## L12 TaCo3 (space group Pm-3m), Si substituting for Co, 1 in 24
optB86b-vdW results
DOS near EF (about ±0.4 eV): 0.924 states/eV per atom

## Sc2Ag2C, thin film exposing the (11-20) face, film thickness ~10 Å, plane indexed on the ordered lattice, Hf replacing the outermost Sc atoms
GGA-PBEsol results
DOS near EF (about ±0.2 eV): 0.566 states/eV per atom

## KNa2Au3P2 (space group R-3m)
PET-OMAD-S+D3(BJ) (machine-learned potential) results
C44: 18.61 GPa
maximum zone-centre vibrational frequency of the computational cell: 373.7 cm⁻¹
Poisson's ratio νH in the Hill approximation: 0.322
longitudinal wave velocity of the polycrystalline aggregate: 3.040 km s⁻¹
polycrystalline transverse sound velocity: 1.559 km s⁻¹
elastic-constant Debye temperature TD: 187.9 K

## Sc4FeCo3 (space group I4/mmm, no. 139)
HSE results
DOS near EF (about ±0.2 eV): 0.277 states/eV per atom